[PBE] TiSiC2 [P3m1] (remark: doubtful): mean electronic relative permittivity = 13.92, long-wavelength refractive index (mean over directions) = 3.731
[PBEsol] epsilon-Ag3Sn [Pmmn], point defect Zn(Ag) (site 1 of 2), 4.17% Zn: lattice constant a = 4.742 Å, lattice constant b = 5.954 Å, lattice constant c = 5.139 Å, mean distance from the doped site to its 12 nearest neighbours = 2.939 Å, change in volume per atom = -0.113 %
[LDA] intermetallic NiAl (10-11) [P6/mmm], 10.5 Å film: density of states within about 0.2 eV of the Fermi level = 0.528 states/eV per atom
[LDA] YSc2N3 (yttrium scandium nitride) [I4/mmm], point defect C(N) (next to 5 Sc and 1 Y), 1 in 15: substitution energy = 4.5 eV
[r²SCAN] Hf2Zr2CN3 [R-3m], point defect W(Zr), 1 in 8: substitution energy = 4.0 eV
[r²SCAN] chalcopyrite CdGeAs2 (110) [I-42d], 8.6 Å film: ionization potential = 5.2 eV
[PBEsol] wurtzite InN [P63mc], (10-10) surface, 12.3 Å film: electron affinity = 5.0 eV [expt.: InN (P63mc): electron affinity 5.8 eV]
[r²SCAN] NbPS [Immm]: density of states within about 0.4 eV of the Fermi level = 0.445 states/eV per atom
[PBEsol] β-SrSi2 (110), 7.8 Å film: density of states within about 0.2 eV of the Fermi level = 0.468 states/eV per atom
[PBEsol] TiNiS2 [Imm2], (010) surface, 5.6 Å film: work function = 4.8 eV
[rev-vdW-DF2] W2MoS3Se3 [Cm], nanosheet, 2 layers (remark: doubtful): mean electron effective mass = 0.46 electron masses
[rev-vdW-DF2] GeSiO3 [R-3]: volume = 12 Å³ per atom
[rSCAN] InGa2PAs2 [P3m1], Cd substituting for In, 1 in 4 (remark: doubtful: it includes the strain energy of another functional's geometry): substitution energy = 0.8 eV
[PBEsol] PdNiGe2 [Pmn21], neutral Ni vacancy, 32-atom cell: mean outward shift of the defect site's first shell of neighbours = -0.018 Å, largest shift of a host atom = 0.090 Å
[MACE-MPA-0 (machine-learned potential)] GeSi2N4 [P21/m], (010) surface, 5.9 Å film: surface energy = 2.2 J/m²
[revPBE] W2MoS6 (tungsten molybdenum sulfide), nanosheet: ionization potential = 5.7 eV
[PBE] Al2CTe [R3m]: lowest optical phonon at the zone centre (negative if imaginary) = 110.3 cm⁻¹
[MS2] TaMoSe4 (tantalum molybdenum selenide) [Cm]: density of states at the Fermi level = 0.509 states/eV per atom
[LDA] paraelectric SbSI [Pnma], point defect Se(I), 1 in 8: net spin moment of the cell = 0.942 μB, largest spin moment on one atom = 0.469 μB
[rev-vdW-DF2] AlBN2 [Cm], point defect C(N) (site 5 of 6), 1 in 18 (remark: doubtful): net spin moment of the cell = 1 μB
[PBE] fluorite-type CoSi2 (111) [Fm-3m], 12.3 Å film: work function = 4.9 eV [expt.: CoSi2 (Fm-3m): work function 4.4 eV (approximate mid-value of reported values)]
[PBE] BiSc3Se2Te4, nanosheet: lattice constant a = 4.080 Å, lattice constant b = 7.178 Å, mean distance to the nearest neighbour = 2.836 Å, height between the outermost atoms = 6.918 Å, mean distance from Te to its 3 nearest neighbours = 2.894 Å
[MACE-MPA-0+D3(BJ) (machine-learned potential)] wolframite InTaO4 (001) [P2/c], 7.8 Å film: surface energy = 1.6 J/m²
[PBEsol] HfNbC2 (hafnium niobium carbide) [P-6m2], (11-20) facet, 8.0 Å film: density of states within about 0.2 eV of the Fermi level = 0.532 states/eV per atom